Calculated properties

According to r2SCAN+SOC, Br substituting for Te (site 2 of 3) in PtPd2Te6 (space group P-3m1) (1 in 24) has a density of states N(E) averaged over approximately E_F ± 0.4 eV of 0.450 states/eV per atom. At the rMS-RPBEl level, the point defect Pb_Bi in BaPd4Bi2 intermetallic (space group P4_2/mnm) (substituted fraction x = 1/8) shows a density of states N(E) averaged over approximately E_F ± 0.4 eV of 0.563 states/eV per atom. According to vdW-DF3-opt2, La4Ni3Sb8 (lanthanum nickel antimonide) (space group P-4m2) has a density of states N(E) averaged over approximately E_F ± 0.4 eV of 0.571 states/eV per atom. According to TM, the point defect In_Ti in AgMnTiS4 (silver manganese titanium sulfide) (space group Imma) (substituted fraction x = 1/4) has a density of states N(E) averaged over approximately E_F ± 0.4 eV of 0.407 states/eV per atom, a net spin magnetic moment per cell of 0.050 μ_B and a maximum spin magnetic moment on a single atom of 3.103 μ_B. According to r²SCAN, Zn substituting for Ga in Ta2GaC (space group R3m) (14.3% Zn) has a density of states N(E) averaged over approximately E_F ± 0.4 eV of 0.301 states/eV per atom. At the MS-B86bl level, ScRhCoSi2 (scandium rhodium cobalt silicide) (space group I-4m2) shows a density of states N(E) averaged over approximately E_F ± 0.4 eV of 0.415 states/eV per atom. According to HSE06, the point defect Cu_Pt (next to 2 Pt, 4 Si, 4 Ti and 2 Zr) in ordered Zr0.5Ti0.5PtSi (space group Pmc2_1) (substituted fraction x = 1/8) has a density of states N(E) averaged over approximately E_F ± 0.4 eV of 0.276 states/eV per atom. According to TASK, a neutral Ni-on-Al antisite (site 3 of 3) in Sc2NiAl8 (space group P4/mmm) (44-atom cell) has a density of states N(E) averaged over approximately E_F ± 0.4 eV of 0.272 states/eV per atom.